Compound, System, Functional, Remark, Result
supported Au_4 cluster on bare α-Al2O3(0001), "putative global minimum, unreacted with the surface", r2SCAN+rVV10, this method missed its lab check; the flat form isn't level, binding energy per atom against isolated adatoms (positive if bound) 1.32 eV; energy to detach one atom as an isolated adatom 1.86 eV; energy per atom relative to the bulk metal 1.28 eV; binding energy per atom against free atoms (positive if bound) 2.54 eV; energy to split into adsorbed clusters of 2 and 2 atoms 0.99 eV
Pd_4 on clean TiN(100), "putative global minimum, unreacted with the surface", PBEsol, the same calculation in r2SCAN+rVV10 missed its lab check, binding energy per atom against isolated adatoms (positive if bound) 0.69 eV; energy to detach one atom as an isolated adatom 1.24 eV; energy per atom relative to the bulk metal 0.93 eV; binding energy per atom against free atoms (positive if bound) 3.51 eV; energy to split into adsorbed clusters of 2 and 2 atoms 1.34 eV
Au_3 on clean GaN(10-10), "putative global minimum, unreacted with the surface", r2SCAN+rVV10, this method missed its lab check; the flat form isn't level, binding energy per atom against isolated adatoms (positive if bound) 0.63 eV; energy to detach one atom as an isolated adatom 0.68 eV; energy per atom relative to the bulk metal 0.89 eV; binding energy per atom against free atoms (positive if bound) 2.92 eV
Au_2 cluster on monolayer MoS2, "putative global minimum, unreacted with the surface", HSE06+D3(BJ)//r2SCAN+rVV10, the same calculation in r2SCAN+rVV10 missed its lab check, binding energy per atom against isolated adatoms (positive if bound) 0.91 eV; energy to detach one atom as an isolated adatom 1.83 eV; binding energy per atom against free atoms (positive if bound) 1.86 eV
"supported Cu3 cluster on CH3-modified SiO2(101) (α-cristobalite phase, Si-CH3 density 4.9 nm⁻²)", "putative global minimum, unreacted with the surface", rev-vdW-DF2, the same calculation in r2SCAN+rVV10 missed its lab check, binding energy per atom against isolated adatoms (positive if bound) 1.26 eV; energy to detach one atom as an isolated adatom 1.34 eV; energy per atom relative to the bulk metal 2.08 eV; binding energy per atom against free atoms (positive if bound) 1.52 eV
2-atom Co cluster on single-layer hexagonal BN, "putative global minimum, unreacted with the surface", rev-vdW-DF2, the same calculation in r2SCAN+rVV10 missed its lab check; a cluster changed between flat and heaped in this method, binding energy per atom against isolated adatoms (positive if bound) 1.25 eV; energy to detach one atom as an isolated adatom 2.50 eV; energy per atom relative to the bulk metal 3.35 eV; binding energy per atom against free atoms (positive if bound) 1.82 eV
graphene-supported Ir_5 cluster, "putative global minimum, unreacted with the surface", rev-vdW-DF2, the same calculation in r2SCAN+rVV10 missed its lab check, binding energy per atom against isolated adatoms (positive if bound) 2.75 eV; energy to detach one atom as an isolated adatom 3.58 eV; energy per atom relative to the bulk metal 3.44 eV; binding energy per atom against free atoms (positive if bound) 4.27 eV; energy to split into adsorbed clusters of 3 and 2 atoms 4.07 eV
a 4-atom Rh cluster on Ir(111), "lowest form found, unreacted with the surface", r2SCAN+rVV10, "this method missed its lab check; a larger cell may hold a lower, longer shape", binding energy per atom against isolated adatoms (positive if bound) 0.53 eV; energy to detach one atom as an isolated adatom 0.66 eV; energy per atom relative to the bulk metal 0.77 eV; binding energy per atom against free atoms (positive if bound) 5.02 eV; energy to split into adsorbed clusters of 2 and 2 atoms 1.05 eV
a 2-atom Sn cluster on Ru(0001), "lowest form found, unreacted with the surface", PBEsol, the same calculation in r2SCAN+rVV10 missed its lab check, binding energy per atom against isolated adatoms (positive if bound) 0.09 eV; energy to detach one atom as an isolated adatom 0.18 eV
Co_5 cluster on monolayer WSe2, "putative global minimum, unreacted with the surface", rev-vdW-DF2, the same calculation in r2SCAN+rVV10 missed its lab check; rests on an intact structure that is metastable against reacting with the surface, binding energy per atom against isolated adatoms (positive if bound) 0.84 eV; energy to detach one atom as an isolated adatom 1.18 eV; energy per atom relative to the bulk metal 2.25 eV; binding energy per atom against free atoms (positive if bound) 2.92 eV; energy to split into adsorbed clusters of 3 and 2 atoms 1.60 eV
Al 2-mer on clean Si(100) reconstructed p(2×2) with buckled dimers, "putative global minimum, unreacted with the surface", PBEsol, the same calculation in r2SCAN+rVV10 missed its lab check, binding energy per atom against isolated adatoms (positive if bound) 0.40 eV; energy to detach one atom as an isolated adatom 0.80 eV; energy per atom relative to the bulk metal 0.04 eV; binding energy per atom against free atoms (positive if bound) 3.76 eV
Ir_5 on clean RuO2(110), "putative global minimum, unreacted with the surface", r2SCAN+rVV10, this method missed its lab check; rests on an intact structure that is metastable against reacting with the surface; the slab's magnetism may be an artefact, binding energy per atom against isolated adatoms (positive if bound) 1.83 eV; energy to detach one atom as an isolated adatom 2.50 eV; energy to split into adsorbed clusters of 3 and 2 atoms 4.11 eV
a 6-atom Rh cluster on Cu(111), "lowest form found, unreacted with the surface", r2SCAN+rVV10, this method missed its lab check, binding energy per atom against isolated adatoms (positive if bound) 1.15 eV; energy per atom relative to the bulk metal 1.17 eV; binding energy per atom against free atoms (positive if bound) 4.62 eV; energy to split into adsorbed clusters of 4 and 2 atoms 1.79 eV; energy to split into adsorbed clusters of 3 and 3 atoms 2.09 eV
cluster of 3 ruthenium atoms on a (100)-oriented Si0.5Ge0.5 substrate whose (2×1) surface is passivated with one H per dimer atom, "most stable structure found, including reactions with the surface", r2SCAN+rVV10, "this method missed its lab check; an atom lies within the surface; may include a change of the surface itself; it reacts with the surface, and a lower structure may well be missing", binding energy per atom against isolated adatoms (positive if bound) 0.97 eV
"2-atom Co cluster on chlorinated monoclinic HfO2(-111), with 2.3 terminal Cl and 6.9 bridging Cl per nm²", "most stable structure found, including reactions with the surface", HSE06+D3(BJ)//r2SCAN+rVV10, "the same calculation in r2SCAN+rVV10 missed its lab check; it reacts with the surface, and a lower structure may well be missing; the program warned about an electronic state", binding energy per atom against isolated adatoms (positive if bound) 0.17 eV
Mo_2 on clean GaAs(110), "most stable structure found, including reactions with the surface", r2SCAN+rVV10, "this method missed its lab check; it reacts with the surface, and a lower structure may well be missing", binding energy per atom against isolated adatoms (positive if bound) 0.54 eV; energy per atom relative to the bulk metal 2.56 eV; binding energy per atom against free atoms (positive if bound) 3.43 eV